| crystal | symmetry | method | E_form [eV/atom] |
|---|---|---|---|
| K2LiV5O14·5H2O | P-1 | r2SCAN | -1.9 |
| Al4Ir2Mn | Immm | r2SCAN | -0.7 |